With DD-PBE0 on HSE06 geometries, we obtain for scandium on the zirconium site complexed with nitrogen on the oxygen site in monoclinic zirconia (charge +1, spin 1/2, on the O site with 3 Zr at a mean 2.09 Å, about C1 symmetry, nucleus: Zr with 7 O at 2.04 to 2.29 Å, 3.11 Å from the atom with the most spin) (remark: the isotropic part lacks core polarization) a b(⁹¹Zr) (axial hf coupling, A∥ = a + 2b) of -2.92 MHz. With DFT (r2SCAN), we obtain for a Ga atom (bonded to 4 O at 1.80 to 1.89 Å) (the lower in coupling of 2 such) in amorphous gallium-zinc oxide (1:5 Ga:Zn) (no defects, quench #3) (remark: such values missed their lab check; a learned potential made the glass) a C_Q (e²qQ/h) of ⁷¹Ga of -14.6 MHz and an EFG tensor asymmetry of 0.60.